SnPtS4 (P-3m1) ((0001) biaxial strain, ε∥ = +2%) was studied in PBE+D3(BJ), where its lattice constant a equals 3.687 Å and its lattice constant c equals 10.32 Å.